When CdAlBiTe (space group R3m) is calculated with r²SCAN+rVV10, the occupied Bi 6p band centre relative to the VBM is -2.10 eV, the n(Te 5s) per atom summed over filled states is 1.8, the occupied Te 5s band centre relative to the VBM is -11.46 eV, the n(Te 5p) per atom summed over filled states is 4.9 and the occupied Te 5p band centre relative to the VBM is -2.74 eV.